First-principles data

According to RPBE//rev-vdW-DF2, the reaction Mo((CH3)3CN)2(N(CH3)2)2* → Mo((CH3)3CN)2(CH3NCH2)(N(CH3)2)* + H* on Mo(321) precovered with 7.8 H per nm² (1.67 nm² cell) (remark: the reactant is unbound in this method, so this means little) has an activation energy from the adsorbed reactant of 0.86 eV.
At the rev-vdW-DF2 level, Rh(CH2CHCH2)(CO)2* → Rh(CH2CHCH2)(CO)* + CO* on Rh(111) with 7.9 CO/nm² preadsorbed (1.01 nm² cell) (remark: this method missed its lab check on clean surfaces' barriers) shows an activation energy from the adsorbed reactant of 0.38 eV, an apparent activation energy relative to the gas-phase reactant of -1.80 eV and an ETS(covered) − ETS(clean), both relative to the gas phase of 1.21 eV.
At the r2SCAN+rVV10//rev-vdW-DF2 level, dissociation of adsorbed CoH(PF3)4 into Co(PF3)4* and H* on Si-terminated CoSi2(111) bearing 2.7 N(CH3)2 per nm² (1.49 nm² cell) (remark: the same calculation in rev-vdW-DF2 missed its lab check on clean surfaces' barriers) shows an activation energy from the adsorbed reactant of 0.24 eV, an apparent activation energy relative to the gas-phase reactant of -0.69 eV and an ETS(covered) − ETS(clean), both relative to the gas phase of -1.05 eV.
At the r2SCAN+rVV10//rev-vdW-DF2 level, CH3(ads) → CH2(ads) + H(ads) on Ir(211) (CH3 precoverage 8.2 nm⁻²) (1.09 nm² cell) (remark: the same calculation in rev-vdW-DF2 missed its lab check on clean surfaces' barriers; the barrier may be too high, as the path starts above the reactants' lowest state) shows an activation energy from the adsorbed reactant of 0.46 eV and an ETS(covered) − ETS(clean), both relative to the gas phase of 1.66 eV.
At the rev-vdW-DF2 level, the reaction Ni(Cp)* → Ni* + (Cp)* on Al-terminated NiAl(100) (remark: this method missed its lab check; a much lower path may exist; the saddle is mainly another motion than the bond's breaking) shows an activation energy from the adsorbed reactant of 1.02 eV.
At the RPBE//rev-vdW-DF2 level, the reaction Ru(EtCp)2* → Ru(cyclo[C(CH2CH3)CCHCHCH])(EtCp)* + H* on Ru(10-15) precovered with 5.9 CO per nm² (1.69 nm² cell) (remark: an adsorbate's ring lies on the surface, and has nearly left its metal; the barrier may be too low, as DFT didn't follow the whole path; the reactant is unbound in this method, so this means little) shows an activation energy from the adsorbed reactant of 0.19 eV.
According to RPBE//rev-vdW-DF2, Al(C2H5)3Br* splitting into Al(C2H5)2Br* and C2H5* on the (110) facet of D0₂₃-ZrAl3, Al-terminated has an activation energy from the adsorbed reactant of 0.38 eV.
At the rev-vdW-DF2 level, the reaction Ru(EtCp)2* → Ru(cyclo[C(CHCH3)CHCHCHCH])(EtCp)* + H* on Al-terminated RuAl(100) precovered with 1.9 (EtCp) per nm² (1.61 nm² cell) (remark: this method missed its lab check on clean surfaces' barriers; the layer has a lower arrangement that the search missed; the layer rearranges into a higher form than its reference, and a lower one may exist; the search may have missed a lower arrangement of the layer) shows an activation energy from the adsorbed reactant of 1.67 eV, an apparent activation energy relative to the gas-phase reactant of 0.78 eV and an ETS(covered) − ETS(clean), both relative to the gas phase of 0.34 eV.
According to RPBE//rev-vdW-DF2, F transfer from adsorbed SiFN(CH3)2 to the Ni/Si-terminated NiSi(010) surface (unit cell with b < a < c) to give SiN(CH3)2* and F* has an activation energy from the adsorbed reactant of 0.66 eV.
At the optB88-vdW//rev-vdW-DF2 level, the reaction Ti(CH3CH(CH3)O)4* → Ti(CH3CH(CH3)O)3* + CH3CH(CH3)O* on Si-terminated C54-TiSi2(111) precovered with 2.8 CH3CH(CH3)O per nm² (1.82 nm² cell) (remark: the same calculation in rev-vdW-DF2 missed its lab check on clean surfaces' barriers; the surface itself rearranges; the search may have missed a lower arrangement of the layer) shows an activation energy from the adsorbed reactant of 1.35 eV and an apparent activation energy relative to the gas-phase reactant of -0.05 eV.
According to optB88-vdW//rev-vdW-DF2, dissociation of adsorbed SiHCl3 into SiCl3* and H* on Si-terminated NbSi2(10-12) bearing 7.8 CH3 per nm² (1.53 nm² cell) (remark: the same calculation in rev-vdW-DF2 missed its lab check on clean surfaces' barriers; the surface itself rearranges; the layer rearranges into a higher form than its reference, and a lower one may exist; may include a further rebuilding of the surface; the saddle is mainly another motion than the bond's breaking) has an activation energy from the adsorbed reactant of 1.25 eV and an apparent activation energy relative to the gas-phase reactant of 0.74 eV.
According to RPBE//rev-vdW-DF2, dissociation of adsorbed CH3CH into CH2CH* and H* on Al-terminated Ni2Al3(10-11) has an activation energy from the adsorbed reactant of 1.19 eV.
According to optB88-vdW//rev-vdW-DF2, NH2* → NH* + H* on Si-terminated HfSi(210) (b < c < a) (remark: the same calculation in rev-vdW-DF2 missed its lab check) has an activation energy from the adsorbed reactant of 1.04 eV.
At the r2SCAN+rVV10//rev-vdW-DF2 level, the Hf(NH)Br*-to-Hf(HBr)N* step over the Hf/N-terminated HfN(100) facet (remark: the same calculation in rev-vdW-DF2 missed its lab check; the path's real top is probably higher; only an estimate, as no saddle converged) shows an activation energy from the adsorbed reactant of 3.67 eV.
At the RPBE//rev-vdW-DF2 level, the surface reaction CH3CHCH3* → CH3CCH3* + H* over θ-CuAl2(101) (Al/Cu termination) shows an activation energy from the adsorbed reactant of 1.42 eV.
According to optB88-vdW//rev-vdW-DF2, H2* → 2 H* on Al-terminated Al3Ta(110) with 10.0 C atoms per nm² preadsorbed (1.4 nm² cell) (remark: the same calculation in rev-vdW-DF2 missed its lab check on clean surfaces' barriers; the surface itself rearranges; the layer rearranges into a lower form than its reference; counts from the reactant's rearranged layer; may include a further rebuilding of the surface; a lower path may have been missed) has an activation energy from the adsorbed reactant of 0.42 eV.